Computed values

DFT-HSE06 gives a (110) slab of tetragonal Ti2TaGe (titanium tantalum germanide) in No. 123 (film 7.0 angstroms in thickness) a density of states within about 0.2 eV of the Fermi energy of 0.634 states/eV per atom.
DFT-PBEsol predicts that a Zn dopant on an Al site in cubic Ni-Cu-Al compound Ni3CuAl4 in No. 229 (sublattice concentration 1/16) has a density of states within about 0.4 eV of the Fermi energy of 0.366 states/eV per atom.
DFT-PBEsol predicts that a (110) slab of tetragonal Ta-Pd compound Ta2Pd3 in No. 139 (film 6.0 angstroms in thickness) has a workfunction of 4.53 eV.
r2SCAN+D3(BJ) gives Bi substituting for Sb (site 2 of 3) in SbS in P-3m1 (1 in 18) (remark: doubtful: the cells may differ in a second way, such as a distortion that only some of them made, so their differences needn't come from the stated change) an a-axis length of 3.966 Å, a c-axis lattice parameter of 23.03 Å and a volumetric strain based on volume per atom of 1.655 %.
HISS+SOC predicts that orthorhombic BaMgO2 (barium magnesium oxide) in No. 62 (remark: doubtful) has a directionally averaged hole effective mass (harmonic mean) of 1.322 m0.
DFT-PBEsol gives a neutral Cu vacancy in MgAuCu2 in P4/mmm (32-atom cell) a density of states within about 0.4 eV of the Fermi energy of 0.311 states/eV per atom.
N12-SX gives orthorhombic Ca2Pb4Se3S3 in No. 47 a strong-absorption onset (α = 10 μm⁻¹) of 2.570 eV, a R at 589 nm of 32.65 %, an index of refraction at 589 nm of 3.665, an extinction coefficient k at 589 nm of 0.044, an index of refraction at 193 nm of 1.493 and an extinction coefficient k at 193 nm of 2.063.
DFT-r2SCAN predicts that a neutral Sb antisite on the Ge site in orthorhombic Sr5Ge2Sb in No. 69 (32-atom simulation cell) has a density of states within about 0.4 eV of the Fermi energy of 0.321 states/eV per atom.
PET-MAD-S 1.6+D3(BJ) (machine-learned potential) gives a (100) slab of monoclinic RbNaZnS2 (rubidium sodium zinc sulfide) in No. 15 (film 10.1 angstroms in thickness) an E_surf of 0.69 J m-2.
DFT-PBEsol predicts that a neutral missing Cd atom (next to 4 Te) in orthorhombic Cd5S2Te3 in No. 44 (30-atom supercell, referenced to the pure elements) (remark: doubtful: it relaxed to a cell whose proportions differ from the given one's by over 8%) has an E_form of 2.31 eV.
PBEsol+DMFT predicts that a neutral Fe antisite on the Nb site in cubic Ti-Nb-Fe compound TiNbFe4 in No. 216 (24-atom simulation cell) has a maximum PM-phase persistent d-shell moment of 2.279 μ_B and an instantaneous d-shell moment (maximum over sites) of 2.628 μ_B.
DFT-PBEsol predicts that orthorhombic CsKPb2Br6 (cesium potassium lead bromide) in No. 38 has a vL (polycrystal) of 2.340 km s⁻¹, a transverse sound velocity vt of the polycrystalline aggregate of 1.190 km s⁻¹ and a θD from the mean sound velocity of 120.8 K.
vdW-DF3-opt2 gives the (100) surface of Cd2HgS2Se in Cmc21 (6.3 Å film) a valence band maximum below the vacuum level of 5.91 eV.
DFT-PBEsol gives cubic Mn-Cu-Ga compound MnCu2Ga in No. 225 a formation energy of -0.02 eV per atom.
r2SCAN+rVV10 predicts that Ag7Cu3 in P4/mmm (remark: doubtful: it includes the strain energy of another functional's geometry) has a formation energy of 0.04 eV per atom.
DFT-HSE06 predicts that the (100) surface of CsCo3O6 in C2/m (9.4 Å film) has a largest on-site spin moment of 1.146 μ_B.